Calculated properties

Within DFT (r2SCAN), O on Sb's site in AlSb (F-43m) (charge +1, O relaxed off the site) is found to have a distance r(O–Al) to the 2 nearest Al atoms adjacent to O or to its site before relaxation of 1.74 Å, an O–Al bond-stretching force constant k (2 closest Al among the neighbours of O and of its original site) of 16.9 eV/Å², a d(O–Al) for the 3rd–4th closest Al atoms among the neighbours of O and of its original site of 3.83 Å and a radial force constant for the 3rd to 4th shortest O–Al contacts (counting Al atoms neighbouring O or its unrelaxed site) of -0.5 eV/Å².